DFT results

crystal	case	theory	remark	result
amorphous SiO2 with 4.1 OH per nm²	reaction C11H19O2* + H2O → Hthd + OH* at a full inhibitor layer of 2,2,6,6-tetramethyl-3,5-heptanedione (enol) (bound by Hthd + OH* → C11H19O2* + H2O; 1.4 per nm²), 1.45 nm² cell, gas at 10 Pa	transition-state theory on optB88-vdW//r²SCAN+rVV10	r2SCAN+rVV10 missed its lab check on layers' densities and losses; one patch of a glass that a learned potential made; the loss may only thin the layer; the reference surface relaxed to a lower form; the slab has a lower form	common logarithm of the net per-site reaction rate in s⁻¹ at 150 °C, competition from other reactions ignored -8.4; common logarithm of the net per-site reaction rate in s⁻¹ at 250 °C, competition from other reactions ignored -6.8; common logarithm of the net per-site reaction rate in s⁻¹ at 350 °C, competition from other reactions ignored -5.6; common logarithm of the net per-site reaction rate in s⁻¹ at 450 °C, competition from other reactions ignored -4.8
Ru (0001), bare	reaction AcOH → C2H3O2* + H* (by C-H scission; AcOH = acetic acid), 1.01 nm² cell, gas at 10 Pa	transition-state theory on optB88-vdW//r²SCAN+rVV10	r2SCAN+rVV10 missed its lab check on sticking probabilities; assumes that the H is carried off	common logarithm of the net per-site reaction rate in s⁻¹ at 150 °C, competition from other reactions ignored 3.4; common logarithm of the net per-site reaction rate in s⁻¹ at 250 °C, competition from other reactions ignored 2.6; common logarithm of the net per-site reaction rate in s⁻¹ at 350 °C, competition from other reactions ignored 2.0; common logarithm of the net per-site reaction rate in s⁻¹ at 450 °C, competition from other reactions ignored 1.6
amorphous Si$_3$N$_4$ functionalized with fluorine at 4.3 atoms/nm² and NH at 4.3 groups/nm²	reaction RuO4 → RuO3* + O* (with further changes of bonds, opening one of the surface's Si-N bonds), 1.16 nm² cell, gas at 10 Pa	transition-state theory on optB88-vdW//r²SCAN+rVV10	r2SCAN+rVV10 missed its lab check on sticking probabilities; a higher saddle may lie on the way; an unconfirmed saddle; an upper limit; its edge-sharing tetrahedra may be unusually reactive; one patch of a glass that a learned potential made; other bonds change too; the slab has a lower form; with estimated vibrations	common logarithm of the net per-site reaction rate in s⁻¹ at 150 °C, competition from other reactions ignored -6.1; common logarithm of the net per-site reaction rate in s⁻¹ at 250 °C, competition from other reactions ignored -5.0; common logarithm of the net per-site reaction rate in s⁻¹ at 350 °C, competition from other reactions ignored -4.8; common logarithm of the net per-site reaction rate in s⁻¹ at 450 °C, competition from other reactions ignored -5.8
W (110), bare	reaction Ru(tmm)(CO)3 → C7H5O3Ru* + H* (by C-H scission; Ru(tmm)(CO)3 = tricarbonyl(trimethylenemethane)ruthenium) at a full inhibitor layer of acetic acid (bound by AcOH → C2H3O2* + ½ H2; 7.4 per nm²), less one molecule per cell,, 1.48 nm² cell, gas at 10 Pa	transition-state theory on optB88-vdW//r²SCAN+rVV10	not checked against measurements; a lower path may exist; assumes that the H is carried off; with estimated vibrations	common logarithm of the net per-site reaction rate in s⁻¹ at 150 °C, competition from other reactions ignored -34.1; common logarithm of the net per-site reaction rate in s⁻¹ at 250 °C, competition from other reactions ignored -28.3; common logarithm of the net per-site reaction rate in s⁻¹ at 350 °C, competition from other reactions ignored -24.3
a-Al$_2$O$_3$ with an OH site density of 7.2 sites/nm²	reaction MoCl5 → MoCl4* + Cl* at a full inhibitor layer of (dimethylamino)dimethyl(octyl)silane (bound by SiMe2(nOct)(NMe2) + H* → SiC10H23* + C2H7N; 2.7 per nm²), less one molecule per cell,, 1.11 nm² cell, gas at 10 Pa	transition-state theory on rev-vdW-DF2//r²SCAN+rVV10	not checked against measurements; energies may be too low, as the slab itself rearranged; from a constrained structure, not a true saddle; in the adsorbed product the ligand only bridges to the surface; one patch of a glass that a learned potential made; the product can fall back, so it assumes a further step that takes 1 s; the slab has a lower form; the top may be a constrained point on the way into the layer; with estimated vibrations	common logarithm of the net per-site reaction rate in s⁻¹ at 250 °C, competition from other reactions ignored -7.9; common logarithm of the net per-site reaction rate in s⁻¹ at 400 °C, competition from other reactions ignored -9.2; common logarithm of the net per-site reaction rate in s⁻¹ at 550 °C, competition from other reactions ignored -10.1
a-HfO$_2$ with an OH site density of 6.7 sites/nm²	reaction Hf(NMe2)4 → HfC8H24N4(H)* (in which the surface's O-H bond parts, with what it took from the surface in brackets; Hf(NMe2)4 = tetrakis(dimethylamido)hafnium) at a full inhibitor layer of ethanol (bound by EtOH + OH* → C2H5O* + H2O; 5.9 per nm²), less one molecule per cell,, 1.19 nm² cell, gas at 10 Pa	transition-state theory on HSE06-D3(BJ)//r²SCAN+rVV10	not checked against measurements; a product has no bond to the surface, and might desorb; one patch of a glass that a learned potential made; the product can fall back, so it assumes a further step that takes 1 s; with estimated vibrations	common logarithm of the net per-site reaction rate in s⁻¹ at 150 °C, competition from other reactions ignored -20.2; common logarithm of the net per-site reaction rate in s⁻¹ at 250 °C, competition from other reactions ignored -20.3; common logarithm of the net per-site reaction rate in s⁻¹ at 350 °C, competition from other reactions ignored -20.4